Calculated properties

When ordered In2Se0.5S2.5 (021) [Pmmn, orthorhombic] is calculated with r2SCAN+rVV10, the γ_surf is 0.41 J/m2.
We ran r²SCAN on Mn4Fe3Al (010) [Fmmm, orthorhombic] and found that its γ_surf is 2.04 J/m2.
When Cu4MnS4 (001) [I-42m, tetragonal] is calculated with r²SCAN, the γ_surf is 0.37 J/m2.
When YNb6Sn6 (10-10) [P6/mmm, hexagonal] is calculated with r²SCAN, the γ_surf is 1.67 J/m2.
We ran r²SCAN on HfAl (110) [P4/mmm, tetragonal] and found that its γ_surf is 1.70 J/m2.
We ran r²SCAN on the (103) surface of Zr12Tl3Sn [Pmmm] and found that its γ_surf is 1.70 J/m2.
We ran r2SCAN+rVV10 on the (401) surface of As2Se3 [C2/m] and found that its γ_surf is 0.22 J/m2.
We ran r²SCAN on SnV6O12 (0001) [R-3, rhombohedral] and found that its γ_surf is 0.93 J/m2.
When Li3Mg4Ni (310) [P4/mmm, tetragonal] (treated as non-magnetic) is calculated with r²SCAN, the γ_surf is 0.75 J/m2.
When Sr4Zn3Si5 (11-28) [P-6m2, hexagonal] is calculated with r²SCAN, the γ_surf is 0.82 J/m2.
We ran r²SCAN on BaZrTe3 (102) [Pnma, orthorhombic] and found that its γ_surf is 0.34 J/m2.
We ran r²SCAN on Tc8Rh (100) [I4/mmm, tetragonal] and found that its γ_surf is 2.66 J/m2.
When Pd2ZrIn (111) [Fm-3m, cubic] is calculated with r²SCAN, the γ_surf is 1.56 J/m2.
We ran r²SCAN on C49-TiSi2 (131) and found that its γ_surf is 1.64 J/m2.
When ordered Hg0.8Zn0.2Se (11-26) [R3m, rhombohedral] is calculated with r2SCAN+rVV10, the γ_surf is 0.39 J/m2.
When MnFe6Ga3 (10-1) [P2_1/m, monoclinic] is calculated with r²SCAN, the γ_surf is 1.71 J/m2.